When Cd2CuV (space group P4/mmm) is calculated with r2SCAN (remark: not the ground state; doubtful), the formation enthalpy is 0.22 eV atom⁻¹. We ran PET-OMat-S (machine-learned potential) on Au6Hf4CdMg3 (space group Pm) and found that its softest optical mode frequency at q = 0 (negative if unstable) is 41.49 cm⁻¹. We ran AM05 on Ca3RhCu (space group P21/m) (+0.8% biaxial strain in the (100) plane) (remark: doubtful) and found that its N(E) within ~0.2 eV of EF is 0.358 states/eV per atom. We ran SOGGA on Rb2KHg3Bi2 (space group R-3m) (on the lattice of Rb2KAu3Bi2) and found that its theoretical band gap Eg is 0.00 eV. We ran MACE-MPA-0 (machine-learned potential) on GaPtHfLi (space group F-43m) and found that its volume per atom is 15.5 Å3/atom. When CuMnSc2C (space group P4/mmm) is calculated with HSE06 (remark: not the ground state), the theoretical band gap Eg is 0.00 eV. When Bi2Sc2TeSe (space group P4mm) ((100)-plane biaxial strain: -1%) is calculated with HSE03, the theoretical band gap Eg is 0.00 eV. We ran MACE-MPA-0 (machine-learned potential) on RuScHf (space group Pmmm) (+1.5% axial strain in the [010] direction) and found that its volume per atom is 18.8 Å3/atom.